formula, symmetry, system, expt., theory, result
cubic BiCoS, P213, -, -, r²SCAN+rVV10, crystallographic density D_x 9.55 g/cm^3; energy relative to competing phases 103 meV/atom; cohesive energy per atom 3.76 eV per atom
tetragonal TmAgS2, I41md, -, -, HSE06, crystallographic density D_x 6.60 g/cm^3; energy relative to competing phases 18 meV/atom
hexagonal Zr3Cu4Ge2, P-62m, -, -, r2SCAN, crystallographic density D_x 7.85 g/cm^3; energy relative to competing phases -16 meV/atom; cohesive energy per atom 5.02 eV per atom; D(E_F) 0.36 per eV per atom
hexagonal Zr3Nb2Ga3, P63/mcm, -, -, r2SCAN, crystallographic density D_x 7.35 g/cm^3; energy relative to competing phases -9 meV/atom; cohesive energy per atom 5.38 eV per atom; D(E_F) 0.45 per eV per atom
tetragonal LiSc4Pd3Pt24, P4/mmm, treated as non-magnetic, -, r2SCAN, crystallographic density D_x 17.50 g/cm^3; cohesive energy per atom 5.82 eV per atom; D(E_F) 0.98 per eV per atom
cubic In7AlBi8, F-43m, -, -, r²SCAN+rVV10, crystallographic density D_x 7.01 g/cm^3; energy relative to competing phases 8 meV/atom; cohesive energy per atom 2.69 eV per atom; D(E_F) 0.02 per eV per atom
monoclinic YZr2N3, C2/m, -, -, r2SCAN, crystallographic density D_x 6.79 g/cm^3; energy relative to competing phases 17 meV/atom; cohesive energy per atom 6.93 eV per atom; D(E_F) 0.26 per eV per atom
orthorhombic AgBiI4, Imma, -, -, r2SCAN, crystallographic density D_x 5.66 g/cm^3; energy relative to competing phases 24 meV/atom; cohesive energy per atom 2.13 eV per atom
AuInTe2, I-42d, -, -, r²SCAN+rVV10, crystallographic density D_x 7.18 g/cm^3; energy relative to competing phases 41 meV/atom; cohesive energy per atom 3.11 eV per atom; D(E_F) 0.00 per eV per atom
Cd12Zn4Se15S, R3m, -, -, r²SCAN+rVV10, crystallographic density D_x 5.52 g/cm^3; energy relative to competing phases 14 meV/atom; cohesive energy per atom 2.82 eV per atom
tetragonal Rb4TlSbCl12, P4/mmm, -, -, r²SCAN+rVV10, crystallographic density D_x 3.55 g/cm^3; energy relative to competing phases -8 meV/atom; cohesive energy per atom 2.95 eV per atom
triclinic Sr4Sn11MoO16, P1, -, -, r2SCAN, crystallographic density D_x 5.60 g/cm^3; energy relative to competing phases 187 meV/atom; cohesive energy per atom 4.70 eV per atom
trigonal MgCd4S5, P3m1, -, -, r2SCAN, crystallographic density D_x 4.24 g/cm^3; energy relative to competing phases 8 meV/atom; cohesive energy per atom 3.05 eV per atom
monoclinic Nb8W2Mo, C2/m, -, -, r2SCAN, crystallographic density D_x 10.52 g/cm^3; energy relative to competing phases 8 meV/atom; cohesive energy per atom 6.68 eV per atom; D(E_F) 0.93 per eV per atom
NaAg7(P2O7)4, C2, -, -, r2SCAN, crystallographic density D_x 4.40 g/cm^3; energy relative to competing phases 22 meV/atom; cohesive energy per atom 4.53 eV per atom
trigonal Ta4W2Mo3, P-3m1, -, -, r2SCAN, crystallographic density D_x 15.33 g/cm^3; energy relative to competing phases 19 meV/atom; cohesive energy per atom 7.34 eV per atom; D(E_F) 0.53 per eV per atom
cubic Y4RuCd, F-43m, -, -, r2SCAN, crystallographic density D_x 5.98 g/cm^3; energy relative to competing phases 1 meV/atom; cohesive energy per atom 4.30 eV per atom; D(E_F) 0.85 per eV per atom
monoclinic ScSbS3, P21/m, -, -, r2SCAN, crystallographic density D_x 3.62 g/cm^3; energy relative to competing phases 46 meV/atom; cohesive energy per atom 4.27 eV per atom
Rb2NiO2, I4/mmm, -, -, r²SCAN+U, crystallographic density D_x 3.85 g/cm^3; energy relative to competing phases -57 meV/atom
rhombohedral HgSn2As2, R-3m, -, -, r²SCAN+rVV10, crystallographic density D_x 7.70 g/cm^3; energy relative to competing phases 93 meV/atom; cohesive energy per atom 2.74 eV per atom; D(E_F) 0.29 per eV per atom
tetragonal perovskite SrSnO3, -, -, "SrSnO3 (perovskite, Pnma): density 6.434 g/cm³ (from unit-cell volume)", r²SCAN+rVV10, crystallographic density D_x 6.43 g/cm^3; energy relative to competing phases 6 meV/atom; cohesive energy per atom 5.35 eV per atom
LiDyO2, Pnma, -, -, r2SCAN, crystallographic density D_x 6.76 g/cm^3; energy relative to competing phases -11 meV/atom
rhombohedral MnCo5Al4, R-3m, -, -, r2SCAN, crystallographic density D_x 6.66 g/cm^3; energy relative to competing phases 12 meV/atom; cohesive energy per atom 4.58 eV per atom; D(E_F) 0.46 per eV per atom
hexagonal Sr3GaN3, P63/m, -, "density 4.616 g/cm³ (hexagonal, 235 K, calculated from X-ray cell)", r2SCAN, crystallographic density D_x 4.63 g/cm^3; energy relative to competing phases -30 meV/atom; cohesive energy per atom 4.02 eV per atom
RbScHBP2O9, P-1, -, -, r2SCAN, crystallographic density D_x 3.11 g/cm^3; energy relative to competing phases -6 meV/atom; cohesive energy per atom 5.70 eV per atom
monoclinic K2In2Te3, C2/m, -, -, r²SCAN+rVV10, crystallographic density D_x 4.40 g/cm^3; energy relative to competing phases -21 meV/atom; cohesive energy per atom 2.97 eV per atom
rhombohedral Sc8Al4C3N, R-3m, treated as non-magnetic, -, r2SCAN, crystallographic density D_x 3.14 g/cm^3; cohesive energy per atom 5.35 eV per atom; D(E_F) 0.32 per eV per atom
monoclinic Si(SeO3)2, P21/c, -, -, r²SCAN+D4, crystallographic density D_x 4.04 g/cm^3
Pr3Re2O9, P-1, -, -, r2SCAN, crystallographic density D_x 8.19 g/cm^3; energy relative to competing phases -5 meV/atom
monoclinic Bi3SbS6, P21/m, -, -, r²SCAN+D4, crystallographic density D_x 5.98 g/cm^3; energy relative to competing phases 30 meV/atom
full-Heusler Co2MnGa, -, -, -, r2SCAN, crystallographic density D_x 8.80 g/cm^3; energy relative to competing phases 1 meV/atom; cohesive energy per atom 4.10 eV per atom; D(E_F) 0.60 per eV per atom
monoclinic In24SbAs7O56, C2, -, -, r2SCAN, crystallographic density D_x 7.07 g/cm^3; energy relative to competing phases 27 meV/atom; cohesive energy per atom 4.39 eV per atom